HSEsol predicts that HfMoS3Te (P3m1) (-0.8% biaxial strain in the (0001) plane) has a near-Fermi-level density of states (DOS, window half-width ≈ 0.2 eV) of 0.221 states/eV per atom.

r2SCAN gives nickel germanide (Ni3Ge) (#194) (+2.4% uniaxial strain along [1-100], other dimensions held) a near-Fermi-level density of states (DOS, window half-width ≈ 0.2 eV) of 0.666 states/eV per atom, a total energy per atom referenced to zero strain of 6.178 meV per atom and a uniaxial stress (tension positive) of 7.249 GPa.